Calculated properties

When Ti5V (space group Amm2) is calculated with r2SCAN meta-GGA, the cell volume per atom is 17.0 Å3/atom.
When triclinic Pb(PF6)F (space group P-1, triclinic) is calculated with r2SCAN+rVV10, the cell volume per atom is 12.1 Å3/atom.
When triclinic BaSbS2F (space group P-1, triclinic) is calculated with r2SCAN+rVV10, the cell volume per atom is 25.0 Å3/atom.
We ran r2SCAN meta-GGA on trigonal Ba3DyPu2O9 (space group P-3m1, trigonal) and found that its cell volume per atom is 16.6 Å3/atom.